Relaxed structures from a DFT study of C on N's site next to C on N's site in BN (F-43m)

They can include metastable forms, forms that only their symmetry keeps from distorting, and reference structures, such as a clean host or a free molecule. Many lattices were held, and may come from another functional. Learned potentials proposed many of the starting structures, and made any amorphous part.

A supercell with the defect (108 B, 2 C and 106 N atoms, charge +1, net moment 1 μB), relaxed in HSE06:
216
Lattice="0 10.8294 0 -10.8294 0 0 0 0 10.8294" pbc="T T T"
B -5.412 1.808 -0.001
B -1.81 1.81 0.011
B -3.61 3.61 0.005
B -5.41 5.409 0.011
B -1.808 5.412 0
B -0.055 0.054 0.1
B -7.165 7.164 0.1
B -9.025 9.024 0.167
N -9.917 0.893 0.905
N -6.314 0.906 0.904
N -2.704 0.901 0.903
N -8.121 2.707 0.901
N -4.511 2.709 0.904
N -0.901 2.704 0.903
N -9.927 4.512 0.901
N -6.319 4.515 0.903
N -2.709 4.511 0.904
N -8.132 6.326 0.905
N -4.516 6.319 0.904
N -0.906 6.314 0.905
N -9.942 8.107 0.947
N -6.326 8.132 0.905
N -2.707 8.121 0.901
N -8.107 9.942 0.947
N -4.513 9.927 0.901
N -0.894 9.917 0.905
B -9.019 0.008 1.834
B -5.412 0.002 1.806
B -1.818 0.007 1.82
B -7.217 1.807 1.806
B -3.612 1.808 1.809
B -0.007 1.817 1.82
B -9.024 3.609 1.802
B -5.412 3.608 1.809
B -1.808 3.612 1.809
B -7.212 5.402 1.82
B -3.608 5.412 1.809
B -0.002 5.412 1.806
B -9.03 7.212 1.835
B -5.402 7.212 1.82
B -1.807 7.217 1.806
B -7.212 9.03 1.834
B -3.61 9.024 1.802
B -0.008 9.019 1.835
N -8.12 0.91 2.716
N -4.51 0.904 2.707
N -0.902 0.902 2.708
N -9.926 2.708 2.707
N -6.316 2.709 2.707
N -2.707 2.707 2.708
N -8.123 4.512 2.707
N -4.512 4.513 2.708
N -0.904 4.51 2.707
N -9.929 6.309 2.716
N -6.317 6.317 2.708
N -2.709 6.316 2.707
N -8.121 8.121 2.718
N -4.512 8.123 2.707
N -0.91 8.12 2.716
N -9.928 9.928 2.718
N -6.31 9.929 2.716
N -2.708 9.926 2.707
B -7.215 0.004 3.616
B -3.61 0.003 3.611
B -0.001 0.001 3.619
B -9.023 1.809 3.615
B -5.412 1.808 3.61
B -1.808 1.808 3.615
B -7.216 3.61 3.611
B -3.61 3.61 3.613
B -0.003 3.61 3.612
B -9.026 5.41 3.615
B -5.412 5.412 3.615
B -1.807 5.412 3.611
B -7.218 7.218 3.619
B -3.61 7.216 3.612
B -0.004 7.215 3.617
B -9.024 9.025 3.621
B -5.41 9.026 3.615
B -1.809 9.023 3.615
N -9.927 0.906 4.512
N -6.313 0.907 4.511
N -2.706 0.903 4.512
N -8.121 2.712 4.51
N -4.511 2.709 4.512
N -0.903 2.707 4.512
N -9.928 4.508 4.511
N -6.316 4.513 4.512
N -2.708 4.511 4.512
N -8.121 6.314 4.512
N -4.513 6.317 4.512
N -0.906 6.313 4.512
N -9.929 8.12 4.514
N -6.314 8.122 4.512
N -2.711 8.121 4.511
N -8.12 9.929 4.513
N -4.508 9.928 4.51
N -0.905 9.927 4.512
B -9.022 0.005 5.411
B -5.406 0.005 5.41
B -1.805 0 5.416
B -7.214 1.814 5.41
B -3.607 1.807 5.416
B 0 1.805 5.416
B -9.024 3.61 5.413
B -5.413 3.612 5.416
B -1.806 3.608 5.416
B -7.219 5.415 5.416
B -3.612 5.413 5.416
B -0.005 5.407 5.411
B -9.026 7.216 5.412
B -5.414 7.22 5.416
B -1.813 7.215 5.411
B -7.215 9.027 5.411
B -3.609 9.025 5.413
B -0.004 9.023 5.412
N -8.117 0.913 6.305
N -4.507 0.906 6.316
N -0.901 0.902 6.317
N -9.927 2.709 6.314
N -6.314 2.712 6.316
N -2.706 2.707 6.318
N -8.122 4.511 6.314
N -4.513 4.513 6.318
N -0.905 4.508 6.316
N -9.931 6.307 6.307
N -6.318 6.318 6.317
N -2.711 6.315 6.316
N -8.12 8.121 6.309
N -4.51 8.122 6.314
N -0.912 8.118 6.307
N -9.928 9.929 6.309
N -6.306 9.931 6.305
N -2.709 9.927 6.314
B -7.197 0.023 7.19
B -3.606 0.001 7.218
B -9.02 1.812 7.211
B -5.407 1.812 7.216
B -1.802 1.802 7.22
B -7.218 3.614 7.218
B -3.609 3.61 7.22
B -0.001 3.606 7.218
B -9.028 5.408 7.212
B -5.417 5.417 7.22
B -1.811 5.408 7.217
B -7.222 7.223 7.217
B -3.613 7.219 7.218
B -0.021 7.198 7.192
B -9.023 9.025 7.196
B -5.407 9.029 7.211
B -1.811 9.021 7.212
B -10.826 10.827 7.217
N -9.92 0.909 8.111
N -6.308 0.912 8.114
N -2.701 0.901 8.125
N -8.119 2.711 8.119
N -4.509 2.711 8.123
N -0.9 2.701 8.126
N -9.93 4.509 8.12
N -6.319 4.518 8.125
N -2.71 4.509 8.123
N -8.129 6.311 8.112
N -4.518 6.319 8.126
N -0.911 6.309 8.116
N -9.95 8.099 8.065
N -6.31 8.129 8.111
N -2.711 8.119 8.12
N -4.508 9.93 8.119
N -0.909 9.92 8.112
N -8.097 9.952 8.063
B -8.981 0.023 8.99
B -5.405 0.011 9.021
B -10.815 1.802 9.019
B -7.208 1.815 9.021
B -3.606 1.805 9.024
B -9.024 3.609 9.019
B -5.414 3.613 9.024
B -1.805 3.606 9.024
B -7.234 5.417 9.02
B -3.613 5.415 9.024
B -0.01 5.405 9.022
B -9.066 7.197 8.991
B -5.417 7.234 9.019
B -1.814 7.209 9.022
B -3.61 9.025 9.019
B -0.023 8.983 8.991
B -7.197 9.068 8.99
B -1.802 10.815 9.02
C -8.273 8.274 9.811
C -9.775 9.776 9.811
N -8.102 0.915 9.92
N -4.506 0.908 9.927
N -0.874 0.874 9.929
N -9.924 2.705 9.926
N -6.312 2.714 9.927
N -2.702 2.703 9.929
N -8.125 4.514 9.926
N -4.517 4.517 9.929
N -0.907 4.506 9.927
N -9.946 6.305 9.921
N -6.345 6.345 9.929
N -2.714 6.312 9.927
N -4.515 8.125 9.926
N -0.915 8.103 9.921
N -6.304 9.947 9.92
N -2.705 9.924 9.926
B -7.213 0.006 10.827
B -3.61 0 10.826
B -9.015 1.807 10.818
B -7.22 3.609 10.826
B 0.001 3.609 10.826
B -9.034 5.412 10.819
B -3.61 7.22 10.826
B -0.007 7.213 10.828
B -5.412 9.034 10.818
B -1.808 9.015 10.819
